Computed values

PBE predicts that the (111) surface of alpha′-Ag3In (space group Pm-3m) (4.8 Å film) (remark: doubtful) has a density of states within about 0.2 eV of the Fermi energy of 0.325 states/eV per atom. rSCAN predicts that the (11-20) surface plane of Ag1 In1 (space group P3m1) (7.8 Å thick) (remark: doubtful) has a density of states within about 0.2 eV of the Fermi energy of 0.323 states/eV per atom.